DFT results

GaAs (F-43m) with C on 3.12% of the As sites (6.9×10²⁰ cm⁻³), periodic array of neutral dopants, at the undoped r2SCAN lattice, no spin-orbit coupling / r2SCAN (remark: not checked against measurements) / band velocity relative to the undoped band's (corrected for the array's band folding, at the Fermi surface): 0.97 / spectral weight kept by the unfolded band (at the Fermi surface): 96 % / share of the band on C (at the Fermi surface): 1.4 % / share of the band on the replaced atom before doping (at the Fermi surface): 2.3 %
substitutional Ni on one Si site 0.5 Å below the Si-terminated (112) surface of tetragonal WSi2 / rev-vdW-DF2 (remark: this method missed its lab check on pure metals) / substitution energy (Ni taken from ferromagnetic solid Ni, Si returned to solid Si): -0.04 eV / segregation energy (from the like site 4.4 Å deep, negative if this site is favored): -1.45 eV
gas-phase reaction MoCl5 + SiF(OSiH3)3 → MoCl4F + SiCl(OSiH3)3, second reactant: a molecular model of a fluoride; surface modeled: silica / PW6B95-D3(BJ)//ωB97X-D3(BJ) (remark: not checked against measurements) / reaction enthalpy at 298 K: 44.9 kJ/mol
SiH2N(CH3)2(ads) → SiHN(CH3)2(ads) + H(ads) on Si-terminated Mo5Si3(110) / rev-vdW-DF2 (remark: this method missed its lab check; the barrier may be too low, as DFT didn't follow the whole path) / activation barrier from the adsorbed reactant: 0.71 eV